Formula	Space group	Method	Result
Rb₂CdPuO₆	Fm3̄m	r²SCAN	intraband plasma frequency 1.91 eV; RMS Fermi velocity 2.50 ×10⁵ m/s; ρλ 34.5 ×10⁻¹⁶ Ω m²; transport spin polarisation -100 %
CaFeCoAs2	I-4m2	r²SCAN	intraband plasma frequency 2.46 eV; RMS Fermi velocity 2.89 ×10⁵ m/s; ρλ 26.0 ×10⁻¹⁶ Ω m²; lowest plasma frequency ωp 2.31 eV; ħω_p (max) 2.75 eV; ρλ product along the best axis 23.7 ×10⁻¹⁶ Ω m²
Y₂ZnIn₂	C2/m	r²SCAN	intraband plasma frequency 2.82 eV; RMS Fermi velocity 4.10 ×10⁵ m/s; ρλ 27.3 ×10⁻¹⁶ Ω m²; lowest plasma frequency ωp 2.62 eV; ħω_p (max) 2.94 eV; ρλ product along the best axis 25.1 ×10⁻¹⁶ Ω m²
Au₈Sn₂Ge	C2/m	r²SCAN	intraband plasma frequency 5.33 eV; RMS Fermi velocity 8.15 ×10⁵ m/s; ρλ 15.2 ×10⁻¹⁶ Ω m²; lowest plasma frequency ωp 4.62 eV; ħω_p (max) 6.20 eV; ρλ product along the best axis 12.0 ×10⁻¹⁶ Ω m²
Y3Ir8Cu	R3m	r²SCAN	intraband plasma frequency 3.11 eV; RMS Fermi velocity 2.78 ×10⁵ m/s; ρλ 15.1 ×10⁻¹⁶ Ω m²; lowest plasma frequency ωp 2.89 eV; ħω_p (max) 3.21 eV; ρλ product along the best axis 14.3 ×10⁻¹⁶ Ω m²
La₃IrGa₃Si₂	P6̄2m	r²SCAN	intraband plasma frequency 2.62 eV; RMS Fermi velocity 4.62 ×10⁵ m/s; ρλ 34.0 ×10⁻¹⁶ Ω m²; lowest plasma frequency ωp 2.29 eV; ħω_p (max) 3.16 eV; ρλ product along the best axis 21.3 ×10⁻¹⁶ Ω m²
CrFe3	Fm-3m	r²SCAN	intraband plasma frequency 4.06 eV; RMS Fermi velocity 3.15 ×10⁵ m/s; ρλ 10.4 ×10⁻¹⁶ Ω m²; transport spin polarisation 61 %
Hf₂InN	R3̄m	r²SCAN	intraband plasma frequency 4.25 eV; RMS Fermi velocity 5.82 ×10⁵ m/s; ρλ 16.9 ×10⁻¹⁶ Ω m²; lowest plasma frequency ωp 4.14 eV; ħω_p (max) 4.30 eV; ρλ product along the best axis 16.6 ×10⁻¹⁶ Ω m²
GdNi2	Fd-3m	r²SCAN	intraband plasma frequency 3.10 eV; RMS Fermi velocity 3.86 ×10⁵ m/s; ρλ 20.5 ×10⁻¹⁶ Ω m²; transport spin polarisation 7 %
Pd₄SnSb	C2/m	r²SCAN	intraband plasma frequency 5.66 eV; RMS Fermi velocity 7.06 ×10⁵ m/s; ρλ 11.4 ×10⁻¹⁶ Ω m²; lowest plasma frequency ωp 4.76 eV; ħω_p (max) 6.29 eV; ρλ product along the best axis 9.21 ×10⁻¹⁶ Ω m²
Ni7Sn3	C2/m	r²SCAN	intraband plasma frequency 3.72 eV; RMS Fermi velocity 3.71 ×10⁵ m/s; ρλ 14.5 ×10⁻¹⁶ Ω m²; lowest plasma frequency ωp 2.98 eV; ħω_p (max) 4.32 eV; ρλ product along the best axis 12.1 ×10⁻¹⁶ Ω m²
V2RuPd6	C2/m	r²SCAN	intraband plasma frequency 3.61 eV; RMS Fermi velocity 2.82 ×10⁵ m/s; ρλ 12.1 ×10⁻¹⁶ Ω m²; lowest plasma frequency ωp 3.41 eV; ħω_p (max) 3.78 eV; ρλ product along the best axis 11.2 ×10⁻¹⁶ Ω m²
Sc₃PdSe	Cmcm	r²SCAN	intraband plasma frequency 2.51 eV; RMS Fermi velocity 3.00 ×10⁵ m/s; ρλ 24.3 ×10⁻¹⁶ Ω m²; lowest plasma frequency ωp 1.79 eV; ħω_p (max) 3.52 eV; ρλ product along the best axis 13.1 ×10⁻¹⁶ Ω m²
ScAu₂Al₂	P4/nmm	r²SCAN	intraband plasma frequency 5.34 eV; RMS Fermi velocity 6.53 ×10⁵ m/s; ρλ 11.9 ×10⁻¹⁶ Ω m²; lowest plasma frequency ωp 4.62 eV; ħω_p (max) 5.66 eV; ρλ product along the best axis 10.7 ×10⁻¹⁶ Ω m²
Pd₄Cu₃Ge₂	C2/m	r²SCAN	intraband plasma frequency 5.95 eV; RMS Fermi velocity 8.22 ×10⁵ m/s; ρλ 11.9 ×10⁻¹⁶ Ω m²; lowest plasma frequency ωp 4.35 eV; ħω_p (max) 7.20 eV; ρλ product along the best axis 8.38 ×10⁻¹⁶ Ω m²
Ni3Pt	Cmcm	r²SCAN	intraband plasma frequency 5.31 eV; RMS Fermi velocity 3.49 ×10⁵ m/s; ρλ 7.82 ×10⁻¹⁶ Ω m²; lowest plasma frequency ωp 5.23 eV; ħω_p (max) 5.39 eV; ρλ product along the best axis 7.55 ×10⁻¹⁶ Ω m²
Fe2Rh3	P-3m1	r²SCAN	intraband plasma frequency 4.78 eV; RMS Fermi velocity 3.85 ×10⁵ m/s; ρλ 9.04 ×10⁻¹⁶ Ω m²; lowest plasma frequency ωp 1.52 eV; ħω_p (max) 5.75 eV; ρλ product along the best axis 6.32 ×10⁻¹⁶ Ω m²
CuInZrTe3	Cmcm	r²SCAN+rVV10	intraband plasma frequency 0.29 eV; RMS Fermi velocity 2.23 ×10⁵ m/s; lowest plasma frequency ωp 0.21 eV; ħω_p (max) 0.37 eV; ρλ product along the best axis 925 ×10⁻¹⁶ Ω m²
Ba₂Mg₃AlGe₄	P4̄m2	r²SCAN	intraband plasma frequency 4.46 eV; RMS Fermi velocity 10.2 ×10⁵ m/s; ρλ 28.6 ×10⁻¹⁶ Ω m²; lowest plasma frequency ωp 0.83 eV; ħω_p (max) 5.43 eV; ρλ product along the best axis 19.7 ×10⁻¹⁶ Ω m²
Ba₄PbTeBr₂	P2/m	r²SCAN+rVV10	intraband plasma frequency 0.83 eV; RMS Fermi velocity 2.33 ×10⁵ m/s; ρλ 183 ×10⁻¹⁶ Ω m²; lowest plasma frequency ωp 0.69 eV; ħω_p (max) 1.01 eV; ρλ product along the best axis 116 ×10⁻¹⁶ Ω m²
SrLa₄Y₃Te₈	R3̄m	r²SCAN+rVV10	intraband plasma frequency 4.01 eV; RMS Fermi velocity 5.89 ×10⁵ m/s; ρλ 19.3 ×10⁻¹⁶ Ω m²; lowest plasma frequency ωp 3.95 eV; ħω_p (max) 4.12 eV; ρλ product along the best axis 18.4 ×10⁻¹⁶ Ω m²
Pt5Ag	P4/mmm	r²SCAN	intraband plasma frequency 6.00 eV; RMS Fermi velocity 3.97 ×10⁵ m/s; ρλ 6.75 ×10⁻¹⁶ Ω m²; lowest plasma frequency ωp 4.43 eV; ħω_p (max) 6.65 eV; ρλ product along the best axis 5.47 ×10⁻¹⁶ Ω m²
CaLaMg₂In₂	P3̄m1	r²SCAN	intraband plasma frequency 3.46 eV; RMS Fermi velocity 5.28 ×10⁵ m/s; ρλ 22.9 ×10⁻¹⁶ Ω m²; lowest plasma frequency ωp 3.17 eV; ħω_p (max) 3.98 eV; ρλ product along the best axis 17.5 ×10⁻¹⁶ Ω m²
Co₅Ni₄Pt	P1	r²SCAN	intraband plasma frequency 5.36 eV; RMS Fermi velocity 3.73 ×10⁵ m/s; ρλ 10.1 ×10⁻¹⁶ Ω m²; lowest plasma frequency ωp 5.13 eV; ħω_p (max) 5.55 eV; ρλ product along the best axis 9.37 ×10⁻¹⁶ Ω m²